Task: estimate the HSE06-D3(BJ)//r2SCAN+rVV10 result for the reaction H2(g) + Cl* → H* + HCl(g) (exchange with a surface group; the two bonds swap partners) at a surface Ge atom next to Ge on Cl-covered Si(001)-2×1 (2.36 nm² cell) (remark: not checked against measurements).
Answer: E_ads before reaction (negative = bound) -0.05 eV, overall reaction energy, from separated reactants to separated products 0.50 eV, pre-desorption reaction energy, from separated reactants to adsorbed products 0.28 eV and E_des (product) 0.23 eV

Task: estimate the r2SCAN+rVV10 result for the etch step HF(g) → F (on 1 Zn) + H (on 1 O) (HF splitting its H-F bond, starting over Zn and O) on bare amorphous InGaZnO₄ surface (1.16 nm² slab cell) (remark: not checked against measurements; one patch of a glass that a learned potential made).
Answer: E_ads before reaction (negative = bound) -0.60 eV, energy of the product relative to the separated reactants -1.73 eV and relative energy of the most energetically favourable product found for the same dissociation (separated reactants taken as zero, bonding possibly unlike that in the equation) -1.81 eV

Q: What does ωB97M-V//r2SCAN+rVV10 with a CCSD(T) cluster correction give for the etch step (*Si)SiF3 + HF(g) → *SiH + SiF4(g) (HF breaking the last Si-Si back bond; once the site has reacted with 2 F2) on Si(100)-(2×1), with one F on each dimer atom (1.18 nm² cell) (remark: not checked against measurements)?
A: The E_ads before reaction (negative = bound) is -0.25 eV, the net reaction energy including product desorption, relative to the separated reactants is -1.60 eV, the energy of the adsorbed product state with respect to the separated reactants is -1.96 eV and the reaction energy of the product desorption step is 0.36 eV.

Q: What does HSE06-D3(BJ)//r2SCAN+rVV10 with a ωB97M-V cluster correction give for the etch step (*O)SiF3 + CF4(g) → *OCF3 + SiF4(g) (CF4 breaking the last Si-O back bond; once the site has reacted with 2 HF) on F-terminated α-cristobalite SiO₂(101) (4.9 F nm⁻²) (A_cell = 1.63 nm²) (remark: not checked against measurements)?
A: The adsorption energy E_ads before reaction (negative = exothermic) is -0.11 eV, the energy of the separated products relative to the separated reactants is 0.03 eV, the energy change on forming the adsorbed products from the separated reactants is -0.18 eV and the energy required to desorb the volatile reaction product is 0.21 eV.

Q: What does HSE06-D3(BJ)//r2SCAN+rVV10 give for the reaction In(CH3)3(g) + H* → In(CH3)2* + CH4(g) (exchange with a surface group; the molecule's C atom bonds to the surface group's H atom, and the rest of the molecule stays on the surface) at a surface N adatom on H-terminated AlN(0001)-(2×2) with N adatoms (in-plane supercell area 1.00 nm²) (remark: not checked against measurements)?
A: The E_ads before reaction (negative = bound) is -1.24 eV, the overall reaction energy, from separated reactants to separated products is -1.06 eV, the pre-desorption reaction energy, from separated reactants to adsorbed products is -1.22 eV and the E_des (product) is 0.16 eV.

Task: estimate the rev-vdW-DF2//r2SCAN+rVV10 result for the reaction SiHCl3(g) → SiCl3* + H* (dissociative adsorption) at two neighbouring top atoms (bare C and bare C) on otherwise hydrogen-covered 4H-SiC(0001̄) (in-plane supercell area 0.98 nm²) (remark: not checked against measurements).
Answer: E_ads before reaction (negative = bound) -0.41 eV and E(product) − E(separated reactants) -4.41 eV

Q: What does rev-vdW-DF2//r2SCAN+rVV10 give for the reaction N-ZrCl3* + NH3 → N-ZrCl2(NH2)* + HCl (co-reactant's ligand exchange; following N-H* + ZrCl4 → N-ZrCl3* + HCl; the grafted Zr is bonded to one N and three NH2 of the surface) on β-Si₃N₄(0001) with mixed NH₂ (6.0 per nm²) and NH (6.0 per nm²) termination (in-plane supercell area 1.50 nm²) (remark: not checked against measurements)?
A: The E_ads before reaction (negative = bound) is -0.47 eV, the overall reaction energy, from separated reactants to separated products is 1.28 eV, the reaction energy for the lowest-energy site found, between separated reactants and separated products is 1.19 eV, the pre-desorption reaction energy, from separated reactants to adsorbed products is 0.82 eV and the E_des (product) is 0.46 eV.

Task: estimate the rev-vdW-DF2//r2SCAN+rVV10 result for the ligand transfer F* + Hacac → acac* + HF, which hands acac to a top La atom (originally bonded to 9 F) on LaF3(0001) (1.33 nm² cell) (remark: not checked against measurements).
Answer: E_ads before reaction (negative = bound) -1.06 eV and ΔE_r between separated reactants and separated products, surface in its lowest-lying structure found 0.06 eV

Task: estimate the HSE06-D3(BJ)//r2SCAN+rVV10 result for the reaction Si3H8(g) → Si2H5* + SiH3* (dissociative adsorption; the two halves go to facing atoms of two dimer rows) at whichever two nearby dimer atoms give the lowest path (bare Ge and bare Ge) on clean Ge(001)-2×1 (2.56 nm² cell) (remark: not checked against measurements).
Answer: E_ads before reaction (negative = bound) -0.92 eV, E(product) − E(separated reactants) -1.82 eV and E(product, best site found) − E(separated reactants) -2.38 eV

Task: estimate the rev-vdW-DF2//r2SCAN+rVV10 result for the reaction O-GaMe2* + H2O → O-GaMe(OH)* + CH4 (co-reactant's ligand exchange; following O-H* + GaMe3 → O-GaMe2* + CH4; the grafted Ga is bonded to one O and one OH of the surface) on hydroxylated wurtzite ZnO(0001), with 5.6 bridging OH per nm² (1.08 nm² cell) (remark: not checked against measurements; the polar slab has an unscreened field).
Answer: E_ads before reaction (negative = bound) -1.13 eV, overall reaction energy, from separated reactants to separated products -1.26 eV, reaction energy for the lowest-energy site found, between separated reactants and separated products -1.32 eV, pre-desorption reaction energy, from separated reactants to adsorbed products -1.45 eV and E_des (product) 0.18 eV

Task: estimate the ωB97M-V//r2SCAN+rVV10 result for the reaction PH3(g) → PH2* + H* (dissociative adsorption; PH2 goes to the Ga atom and H to the As atom) at two bonded surface atoms (bare Ga and bare As) on clean (110)-oriented GaAs surface (in-plane supercell area 1.35 nm²) (remark: not checked against measurements).
Answer: E_ads before reaction (negative = bound) -0.78 eV and E(product) − E(separated reactants) -0.55 eV

Q: What does rev-vdW-DF2//r2SCAN+rVV10 give for the ligand transfer F* + Si(CH3)4 → CH3* + SiF(CH3)3, which hands CH3 to a top Al atom (originally bonded to 4 F and 2 O) on amorphous-phase AlOF (1.39 nm² slab cell) (remark: not checked against measurements; one site of one small amorphous model; the starting site has a lower form)?
A: The E_ads before reaction (negative = bound) is -0.48 eV and the energy of the adsorbed product state with respect to the separated reactants is 0.56 eV.

Task: estimate the r2SCAN+rVV10 result for the ligand transfer O* + SOCl2 → O-SOCl* + Cl*, which hands Cl to a top Mo atom (originally bonded to 6 O) on bare (010) surface of α-MoO₃ (1.29 nm² slab cell) (remark: not checked against measurements; the slab may be too thin).
Answer: E_ads before reaction (negative = bound) -0.29 eV and energy of the product relative to the separated reactants 1.19 eV

Task: estimate the rev-vdW-DF2//r2SCAN+rVV10 result for the ligand transfer O* + SOCl2 → O-SOCl* + Cl*, which hands Cl to a top Ga atom (originally bonded to 3 O) on bare (010) surface of β-Ga₂O₃ (1.37 nm² slab cell) (remark: not checked against measurements; the surface is metastable, as it has a lower form).
Answer: E_ads before reaction (negative = bound) -1.09 eV, energy of the product relative to the separated reactants -2.61 eV and best-site reaction energy, ΔE_r, with the separated reactants as the zero of energy -3.06 eV

Q: What does ωB97M-V//r2SCAN+rVV10 give for the reaction Mg(C5H5)2(g) + H* → MgC5H5* + C5H6(g) (exchange with a surface group; the molecule's C atom bonds to the surface group's H atom, and the rest of the molecule stays on the surface) at a surface Ga atom on H-passivated GaN(0001) (fractional H surface coverage 0.75, slab supercell with 1.05 nm² surface area per side) (remark: not checked against measurements; other bonds change too)?
A: The E_ads before reaction (negative = bound) is -1.16 eV, the overall reaction energy, from separated reactants to separated products is 0.98 eV, the pre-desorption reaction energy, from separated reactants to adsorbed products is 0.09 eV and the E_des (product) is 0.89 eV.